HSE06 run on wurtzite AlN (P6_3mc), pair made of the N self-interstitial and the N self-interstitial (N_i–N_i), charge -1, spin 1/2, about C1 symmetry, nucleus: Al with 5 N at 1.93 to 2.04 Å, 2.04 Å from the atom with the most spin (remark: the isotropic part lacks core polarization) finished: isotropic ²⁷Al HFCC = -8.13 MHz, axial part b of the aluminum-27 hyperfine interaction (A∥ = A_iso + 2b) = 3.80 MHz